DFT results

Within rVV10, VTe2 (P63mc) is found to have a net spin moment of 0.39 μ_B/atom. ordered K0.75Rb0.25F2 (Immm) was studied in HSE06, where its calculated band-gap energy equals 0.00 eV. Within LDA, TiAl3-type Pd3In (I4/mmm) is found to have a mean atomic volume of 15.3 Å3/atom. I1 K1 O6 Sr2 (R-3) was studied in r2SCAN (remark: without LO-TO splitting), where its maximum zone-center phonon frequency (no LO-TO splitting) equals 714 cm⁻¹.